the reaction SiCl3I* → SiCl2I* + Cl* on Si-terminated C49-TiSi2(021) (axes a < c < b) was studied in rev-vdW-DF2, where its length of the breaking Si-Cl bond in the transition state equals 2.27 Å, its magnitude of the imaginary vibrational wavenumber at the saddle point, slab kept rigid equals 73 cm-1, its net Bader charge of the adsorbate at the transition state equals -0.36 e and its ΔZPE‡ (forward) equals -0.03 eV.
Within rev-vdW-DF2, SiClF3(ads) → SiF3(ads) + Cl(ads) on NiSi(111) with mixed Ni/Si termination is found to have a length of the breaking Si-Cl bond in the transition state of 2.12 Å, a magnitude of the imaginary vibrational wavenumber at the saddle point, slab kept rigid of 101 cm-1, a net Bader charge of the adsorbate at the transition state of -0.23 e and a ΔZPE‡ (forward) of -0.03 eV.
Within rev-vdW-DF2, SiCl4(ads) → SiCl3(ads) + Cl(ads) on CoSi(100) with mixed Co/Si termination is found to have a length of the breaking Si-Cl bond in the transition state of 2.10 Å, a magnitude of the imaginary vibrational wavenumber at the saddle point, slab kept rigid of 121 cm-1, a net Bader charge of the adsorbate at the transition state of -0.33 e and a ΔZPE‡ (forward) of -0.04 eV.
Within rev-vdW-DF2, the surface step SiCl(ads) → Cl(ads) + Si(ads) on NiSi2(111) with Si termination (remark: the barrier may be too low, as DFT didn't follow the whole path) is found to have a length of the breaking Si-Cl bond in the transition state of 3.57 Å, a magnitude of the imaginary vibrational wavenumber at the saddle point, slab kept rigid of 59 cm-1, a net Bader charge of the adsorbate at the transition state of -0.45 e and a ΔZPE‡ (forward) of -0.02 eV.